Simulation summary

## RuCl4 adsorbed on Ru/Si-terminated CsCl-type RuSi(110)
rev-vdW-DF2 results
shortest adsorbate-to-substrate Ru–Si bond distance: 2.29 Å
minimum Ru-Ru bond length between adsorbate and surface: 2.99 Å
shortest adsorbate-to-substrate Cl–Ru bond distance: 2.44 Å
longest ruthenium-chlorine bond length in the adsorbate: 2.39 Å